the Boltzmann equation for a metal (on r2SCAN's electron-phonon coupling, with PBEsol's spin-orbit correction) run on Ta2PtBe2 [P4/mbm] finished: r2SCAN electron mean free path at 300 K, including any spin-orbit correction = 7.4 nm, phonon contribution to the electrical resistivity at 300 K = 44.67 micro-ohm cm, line resistivity at 8 nm linewidth and 300 K (square cross-section, r2SCAN with any spin-orbit coupling correction) = 47.0 micro-ohm cm, τ_Drude (300 K, r2SCAN, SOC-corrected where applicable) = 16.4 fs, r2SCAN electrical resistivity anisotropy ratio (max/min, including any SOC correction) = 1.95, ρ_ph(300 K) along the best-conducting direction (r2SCAN, SOC-corrected where applicable) = 30.20 micro-ohm cm
r2SCAN+rVV10 run on La4IrSe3 [Cmmm] finished: plasma frequency anisotropy ω_p,mid/ω_p,max along the principal axes = 1, flat-surface solar absorptance = 65 %, visible light transmission (VLT) at 10 nm film thickness = 65 %, plasmonic figure of merit −ε′/ε″ at 633 nm = 0.00, spectral reflectance at 633 nm = 21 %, reflectance difference between polarizations at 633 nm = 1 points